{"compound": "Cs2BeF4", "space_group": "Pnma", "method": "r²SCAN", "m_e*[010] [m0]": 0.45, "effective mass of electrons along the crystallographic c axis [m0]": 0.46, "electron effective mass m_e* along the a direction [m0]": 0.49}
{"compound": "Ga2PdNiLa", "space_group": "No. 129", "method": "r²SCAN", "remark": "elastically unstable", "ρ_calc [g/cm^3]": 8.04}
{"compound": "AgYCaS3", "space_group": "No. 12", "method": "r²SCAN", "energy above hull (E_hull) [meV atom⁻¹]": 45, "cohesive energy per atom [eV/atom]": 4.81, "ρ_calc [g/cm^3]": 4.17}
{"compound": "Pt4PdRh", "space_group": "No. 70", "method": "r²SCAN", "mean Bader atomic volume of rhodium [Å^3]": 13.6, "mean Bader atomic volume of palladium [Å^3]": 13.6, "mean Bader atomic volume of platinum [Å^3]": 15.7}
{"compound": "Ga2CrV3N2", "space_group": "No. 156", "method": "r²SCAN", "remark": "metallic, and in good metals electrons carry most of the heat", "B/G ratio": 1.41, "longitudinal elastic wave velocity (v_l) [km s⁻¹]": 6.88, "shear sound velocity [km s⁻¹]": 4.15, "average sound speed v_avg [km s⁻¹]": 4.59, "Debye temperature [K]": 602, "minimum lattice thermal conductivity [W/m-K]": 1.6}
{"compound": "Pt4ZrMg3", "space_group": "No. 51", "method": "r²SCAN", "ħω_p [eV]": 4.37, "rms band velocity at the Fermi level [×10⁵ m/s]": 6.69, "electrical resistivity times electron MFP [×10⁻¹⁶ Ω m²]": 18.5, "lowest plasma frequency ω_p [eV]": 3.64, "ω_p,max [eV]": 4.76, "resistivity–mean free path product along the best axis [×10⁻¹⁶ Ω m²]": 16.0}
{"compound": "Sn2AgPdBa", "space_group": "No. 129", "method": "r²SCAN", "Fermi-level DOS including spin-orbit effects [per eV per atom]": 0.48}
{"compound": "V5As4", "space_group": "No. 87", "method": "r²SCAN", "elastic shear modulus [GPa]": 66.2, "modulus of elasticity in tension [GPa]": 160, "Poisson's ratio": 0.21, "ρ_calc [g/cm^3]": 6.59, "incompressibility K [GPa]": 91.4, "universal elastic anisotropy index": 1.1}
{"compound": "ZrTe3", "space_group": "No. 11", "measured": "band gap 0 eV (monoclinic, a metal, no gap)", "method": "HSE", "theoretical energy gap [eV]": 0.00}
{"compound": "NbTlF6", "space_group": "No. 225", "method": "r²SCAN", "B/G ratio": 3.94, "longitudinal elastic wave velocity (v_l) [km s⁻¹]": 2.47, "shear sound velocity [km s⁻¹]": 1.08, "average sound speed v_avg [km s⁻¹]": 1.22, "Debye temperature [K]": 122, "minimum lattice thermal conductivity [W/m-K]": 0.29}
{"compound": "GaPt2BaGe", "space_group": "No. 107", "method": "r²SCAN", "CIE L*": 72, "CIE 1976 a* coordinate": 7, "CIELAB b*": 7, "C*": 10}
{"compound": "Cu3IrCa2Ge4", "space_group": "No. 115", "method": "r²SCAN", "bare Drude plasma energy [eV]": 5.27, "lowest bare plasma energy over all polarisations [eV]": 3.15, "position of the lowest plasmon resonance [eV]": 15.31, "−Re(ε)/Im(ε) at a wavelength of 633 nm": 1.0, "total solar absorptance of an opaque surface [%]": 34, "visible light transmission (VLT) through a 10 nm film [%]": 42}